Calculated properties

| crystal | symmetry | case | method | remark | result |
|---|---|---|---|---|---|
| FeOCl-type ZrNI | - | conduction electrons | HSE06 + spin-orbit coupling | - | peak thermoelectric power factor per relaxation time at 300 K 6.2 ×10¹⁰ W/(m K² s); peak thermoelectric power factor per relaxation time at 600 K 12 ×10¹⁰ W/(m K² s); peak thermoelectric power factor per relaxation time at 900 K 17 ×10¹⁰ W/(m K² s) |
| tetragonal Li2O | P4_2/mnm, No. 136 | holes | r2SCAN + spin-orbit coupling | - | peak thermoelectric power factor per relaxation time at 300 K 8.8 ×10¹⁰ W/(m K² s); peak thermoelectric power factor per relaxation time at 600 K 22 ×10¹⁰ W/(m K² s); peak thermoelectric power factor per relaxation time at 900 K 36 ×10¹⁰ W/(m K² s) |
| SrLaTa2O3N3 | P1 | electrons | r2SCAN + spin-orbit coupling | - | peak thermoelectric power factor per relaxation time at 300 K 6.8 ×10¹⁰ W/(m K² s); peak thermoelectric power factor per relaxation time at 600 K 21 ×10¹⁰ W/(m K² s); peak thermoelectric power factor per relaxation time at 900 K 37 ×10¹⁰ W/(m K² s) |
| zircon-type ScVO4 | - | conduction electrons | r2SCAN + spin-orbit coupling | - | peak thermoelectric power factor per relaxation time at 300 K 4.4 ×10¹⁰ W/(m K² s); peak thermoelectric power factor per relaxation time at 600 K 12 ×10¹⁰ W/(m K² s); peak thermoelectric power factor per relaxation time at 900 K 20 ×10¹⁰ W/(m K² s) |
| hexagonal BaHgSn | P6_3/mmc, No. 194 | holes | r2SCAN + spin-orbit coupling | The undoped crystal's own electrons and holes change the coefficient by 10 μV/K or more up to 10²⁰ per cm³ at 300 K, up to 10²⁰ at 600 K and up to 10²⁰ at 900 K, and the second set's often at heavier doping and lower temperature too. Those values, of which some even have their sign reversed, hang on the overlap, and on giving electrons and holes the same relaxation time. r2SCAN can close a real gap. HSE06 gives these bands no gap | peak thermoelectric power factor per relaxation time at 300 K 1.9 ×10¹⁰ W/(m K² s); peak thermoelectric power factor per relaxation time at 600 K 7.9 ×10¹⁰ W/(m K² s); peak thermoelectric power factor per relaxation time at 900 K 17 ×10¹⁰ W/(m K² s) |
| monoclinic AgCdGaTe3 | Cm, No. 8 | holes | r2SCAN + spin-orbit coupling | The undoped crystal's own electrons and holes change the coefficient by 10 μV/K or more up to 10¹⁹ per cm³ at 600 K and up to 10¹⁹ at 900 K, and the second set's often at heavier doping and lower temperature too. Those values, of which some even have their sign reversed, hang on the gap, and on giving electrons and holes the same relaxation time. r2SCAN usually makes a gap too narrow. HSE06 gives these bands a gap of 0.61 eV | peak thermoelectric power factor per relaxation time at 300 K 7.2 ×10¹⁰ W/(m K² s); peak thermoelectric power factor per relaxation time at 600 K 18 ×10¹⁰ W/(m K² s); peak thermoelectric power factor per relaxation time at 900 K 27 ×10¹⁰ W/(m K² s) |
| tetragonal YSc(AsO4)2 | I-4m2, No. 119 | conduction electrons | r2SCAN + spin-orbit coupling | - | peak thermoelectric power factor per relaxation time at 300 K 7.7 ×10¹⁰ W/(m K² s); peak thermoelectric power factor per relaxation time at 600 K 23 ×10¹⁰ W/(m K² s); peak thermoelectric power factor per relaxation time at 900 K 36 ×10¹⁰ W/(m K² s) |
| trigonal CaAg2Te2 | P-3m1, No. 164 | conduction electrons | r2SCAN + spin-orbit coupling | - | maximum PF/τ at 900 K with a Seebeck coefficient of at least 100 μV/K in magnitude 8.6 ×10¹⁰ W/(m K² s) |